First-principles data

rev-vdW-DF2 gives C₂H₂/Mo(321) a zero-point energy change on adsorption (ΔZPE) of 0.06 eV, a sum of net atomic Bader charges over the adsorbate of -1.16 e, an adsorption-induced work function change at a coverage of one adsorbate per 1.11 nm² of -0.18 eV and a top harmonic vibrational frequency of the adsorbed species of 2947 cm^-1.